First-principles data

compound	system	method	remark	result
bare W(110)	reaction HfCl4 → HfCl3* + Cl* at a full inhibitor layer of iodoethane (bound by EtI → C2H4* + I* + ½ H2; 2.7 per nm²), 1.48 nm² cell, gas at 10 Pa	transition-state theory on rev-vdW-DF2//r2SCAN+rVV10	not checked against measurements; no saddle was found; the inhibitors move aside, over an unknown barrier; the product can fall back, so it assumes a further step that takes 1 s; the products lie above the transition state; with estimated vibrations	log10 of net reaction events per site per second at 150 °C, disregarding competing reactions -13.8; log10 of net reaction events per site per second at 250 °C, disregarding competing reactions -13.8; log10 of net reaction events per site per second at 350 °C, disregarding competing reactions -13.8
bare Si(001) slab with the (2×1) reconstruction	band of the antisymmetric B-H stretch of BH2 bonded to two Ge (one mode per cell) at the reacting site after the step BH3(g) → BH2* + H* (at the two atoms of one dimer (bare Ge and bare Ge)), 2.4 nm² cell	rev-vdW-DF2	not checked against measurements; the product may have lower forms	IIR per cell (E ⊥ surface) 0.0 km/mol
Co/Si-terminated CoSi2(110) with adsorbed cyclo-CCHCHCHCH	-	RPBE//rev-vdW-DF2	the same calculation in rev-vdW-DF2 missed its lab check	ΔEf [CH4(g)/H2(g) reference] 7.01 eV
amorphous Ga-Zn mixed oxide with a molar Ga-to-Zn ratio of 5:1	Ga atom (bonded to 4 O at 1.80 to 1.89 Å) (the lower in coupling of 2 such), defect-free, quenched sample 2	HSE06 on r2SCAN geometries	such values missed their lab check; a learned potential made the glass	C_Q (e²qQ/h) of ⁷¹Ga -17.6 MHz
a-InGaZnO4 (cooling rate 3 K/ps)	O atom (neighbours Ga at 1.90 Å (which has 4 O), Zn at 1.99 Å (4 O), Zn at 2.19 Å (5 O), In at 2.25 Å (6 O)), defect-free, quenched sample 2, 1 eV broadening, energy scale calibrated to ZnO's measured peak	r2SCAN with half a core hole	not checked against measurements; a learned potential made the glass	O K-edge XANES peak height (absolute cross section, peak 1 of 3) 0.97 Mb; O K-edge absorption cross section at the 2nd of 3 peaks 1.19 Mb; O K-edge XANES intensity at the top of peak 3 of 3 (as a cross section) 1.21 Mb
outdiffusion of atomic oxygen at the aluminum/iridium-terminated IrAl(110) surface	2.0 O atoms/nm², from its most stable site 2.15 to 4.3 Å deep to that up to 2.15 Å deep	BEEF-vdW + harmonic transition-state theory on rescaled rev-vdW-DF2 geometries and vibrations	not checked against measurements; a whole plane shifted sideways, so it may depend on the slab's size	decimal logarithm of the rate constant k in reciprocal seconds at 200 °C 7.4; decimal logarithm of the rate constant k in reciprocal seconds at 300 °C 8.4; decimal logarithm of the rate constant k in reciprocal seconds at 400 °C 9.1
the gas-phase dissociation BiPh⁺ → Bi + Ph⁺	-	ωB97M-V//ωB97X-D3(BJ)	not checked against measurements	dissociation energy (T = 0 K) 3.14 eV
complex of one oxygen vacancy and 2 hydrogen atoms near the a-Al2O3/a-InGaZnO4 interface	2.5 Å into the amorphous InGaZnO4 from interface 2	r2SCAN	one site in one model; the passivant doesn't stay bonded at the defect; this method missed its lab check	O–H bond length in charge state +4 0.971 Å; harmonic O-H bond-stretching frequency, q = +4 3655 1/cm; O-H stretching-mode wavenumber including anharmonicity, charge state +4 3463 1/cm; harmonic O–D stretching frequency, charge state +4 2661 1/cm; anharmonic O-D stretch wavenumber at charge state +4 2559 1/cm